Task: estimate the r2SCAN result for V2IrB2 (2 2 1) (space group Pnnm).
Answer: E_vac − EF 4.89 eV

Q: What does r2SCAN give for interstitial He in CaAu2O4 (space group I41/a)?
A: The interstitial helium binding energy is -1.53 eV, the relaxation volume of one He interstitial is 7.7 Å³ and the change in total magnetic moment of the cell on adding one He atom is 0.00 μB.

Q: What does r2SCAN+rVV10 give for CaAg2Se2 (space group P-3m1)?
A: The net magnetic moment μ is 0.00 Bohr magnetons per atom.

Task: estimate the the study of a defect (r2SCAN+rVV10, against HSE06's band edges, with one trapped carrier's self-interaction removed) result for gallium replacing germanium in GeSe2 (space group Fdd2).
Answer: mid-gap defect formation energy in the most favourable chemical-potential limit 0.34 eV

Task: estimate the r2SCAN result for a neutral O vacancy in InWO4 (space group P2/c).
Answer: vacancy-induced change in total magnetic moment 2.73 μB

Task: estimate the HSE06, as a correction to r2SCAN+rVV10 result for the (0001) surface of GeSb2Te4 (space group R3m) (remark: from the mean of two unlike faces).
Answer: HSE06 ionization potential 4.59 eV and HSE06 electron affinity of the most stable surface 4.39 eV

Task: estimate the r2SCAN+rVV10 result for In3PS3 (1 0 0) (space group Pmn21).
Answer: γ_surf 0.64 J m-2

Task: estimate the r2SCAN result for Bi7FeAl8(BO3)16 (space group C2) (remark: the magnetic order is undecided).
Answer: site magnetic moment (max.) 3.69 μB, magnetization 0.05 T and E(lowest non-FM order) − E(FM) 0.0 meV per magnetic atom

Task: estimate the r2SCAN result for a neutral zirconium monovacancy in Zr4MnCu (space group P4/mcc) (Zr-rich).
Answer: energy of formation 2.55 eV

Q: What does HSE06 give for BaTi6O13 (space group P-1)?
A: The calculated Eg (direct) is 4.34 eV and the calculated energy gap including spin-orbit interaction is 4.31 eV.

Q: What does PBEsol give for a carbon interstitial in NiPdSi2 (space group P21/m)?
A: The interstitial carbon binding energy is -2.23 eV, the relaxation volume of one C interstitial is 7.6 Å³ and the change in total magnetic moment of the cell on adding one C atom is 0.00 μB.

Task: estimate the r2SCAN+rVV10 result for Gd5Pb3 (space group P63/mcm).
Answer: degree of elongation of the equilibrium particle shape 1, flatness of the minimum-surface-energy crystal shape 1.16, percentage of total facet area from the dominant form in the equilibrium morphology 39 %, weighted surface energy of the Wulff shape 1.154 J m-2, E_form (5 nm NP) -0.446 eV atom⁻¹ and Wadell sphericity of the Wulff polyhedron 0.97

Task: estimate the HSE06 result for Sr6YGa(BO3)6 (space group R-3).
Answer: volume per atom 12.3 Å3/atom

Q: What does r2SCAN give for Nb2NiSi2 (2 0 -1) (space group C2/m) (no spin)?
A: The γ_surf is 2.30 J m-2.

Q: What does r2SCAN give for ZrCu2Zn (3 1 1) (space group Fm-3m)?
A: The γ_surf is 1.89 J m-2.

Q: What does r2SCAN give for the (01-18) surface of Ge5Te6 (space group R-3m) (remark: on (01−18), nearest to Ge)?
A: The activation barrier Ea for dissociative adsorption of H2(g) calculated with the r2SCAN functional is 0.921 eV.

Task: estimate the r2SCAN result for ZnGaGeAs3 (space group P2221).
Answer: volume per atom 22.6 Å3/atom

Q: What does r2SCAN give for TbFe2Al (space group P-3m1)?
A: The volume per atom is 16.8 Å3/atom.

Task: estimate the HSE06 result for CaTiO3 (space group Amm2).
Answer: net magnetic moment μ 0.00 Bohr magnetons per atom

Task: estimate the r2SCAN result for SrZn4 (space group Cmcm).
Answer: theoretical density 5.79 g/cc, energy relative to competing phases 16 meV per atom, cohesive energy 1.77 eV atom⁻¹ and density of states at the Fermi level 0.50 per eV per atom

Q: What does DD-r2SCANH with spin-orbit coupling give for Y4Zr3O12 (space group P-1)?
A: The calculated energy gap is 6.83 eV.

Task: estimate the r2SCAN result for Sr3SO6 (space group R-3).
Answer: theoretical density 5.07 g/cc, energy relative to competing phases 300 meV per atom and cohesive energy 4.88 eV atom⁻¹

Task: estimate the HSE06 result for La2NpO6 (space group C2/m) (remark: the magnetic order is undecided).
Answer: site magnetic moment (max.) 0.92 μB, magnetization 0.09 T and E(lowest non-FM order) − E(FM) 0.0 meV per magnetic atom

Q: What does r2SCAN give for an oxygen interstitial in Ta3Al2N (space group P4132)?
A: The interstitial oxygen binding energy is 2.10 eV, the relaxation volume of one O interstitial is 7.8 Å³ and the change in total magnetic moment of the cell on adding one O atom is 0.00 μB.